DFT (PBE) predicts that orthorhombic YTlOSe (Pmm2) (-0.8% biaxial strain parallel to (010)) has a longest Tl bond length in the first coordination shell of 3.017 Å and a perpendicular strain ε⊥ along the (010) normal of 0.774 %.
DFT (PBE) gives CsTlAs2F12 (P-1) (-1.2% biaxial strain in the (001) plane) a longest Tl bond length in the first coordination shell of 3.197 Å and a perpendicular strain ε⊥ along the (001) normal of 1.186 %.
DFT (PBE) predicts that monoclinic Tl₂ZnZrS₄ (C2/m) (+2% biaxial strain parallel to (001)) has a longest Tl bond length in the first coordination shell of 3.788 Å and a perpendicular strain ε⊥ along the (001) normal of -2.066 %.
DFT (PBE) predicts that orthorhombic Tl₆VNbO₈ (Amm2) has a longest Tl bond length in the first coordination shell of 2.897 Å.